Simulation summary

Heusler LuPd2In [Fm-3m]
functional: DFT (PBE)
shear modulus G: 37 GPa
Young's modulus of elasticity: 99 GPa

VCrB4 [R-3m]
functional: r2SCAN meta-GGA
shear modulus G: 256 GPa
Young's modulus of elasticity: 596 GPa

Y3PbB [Pm-3m]
functional: r2SCAN meta-GGA
shear modulus G: 53.9 GPa
Young's modulus of elasticity: 127 GPa

ZrTiSe2 [P-6m2]
functional: r2SCAN meta-GGA
shear modulus G: 80 GPa
Young's modulus of elasticity: 197 GPa

MgAl2GeO6 [R3]
functional: r2SCAN meta-GGA
shear modulus G: 137 GPa
Young's modulus of elasticity: 341 GPa

Na4ReO4N [I4]
functional: r2SCAN meta-GGA
shear modulus G: 31.4 GPa
Young's modulus of elasticity: 77 GPa

PbCdO3 [R-3]
functional: r2SCAN+rVV10
shear modulus G: 42 GPa
Young's modulus of elasticity: 113 GPa

Ta2CoC MAX phase
functional: r2SCAN meta-GGA
shear modulus G: 94 GPa
Young's modulus of elasticity: 248 GPa

Li2Si2O5 (LS2) [P2/c]
functional: r2SCAN meta-GGA
shear modulus G: 40 GPa
Young's modulus of elasticity: 102 GPa
lab value: Li2Si2O5 (amorphous): shear modulus = 30 GPa, Young's modulus = 81.1 GPa

Zr5Ni4Al [P4/m]
functional: r2SCAN meta-GGA
shear modulus G: 45 GPa
Young's modulus of elasticity: 121 GPa

CaIr2B2 [Fddd]
functional: DFT (PBE)
shear modulus G: 60 GPa
Young's modulus of elasticity: 162 GPa

Na2GaH5 [I-42d]
functional: r2SCAN meta-GGA
shear modulus G: 7.9 GPa
Young's modulus of elasticity: 20 GPa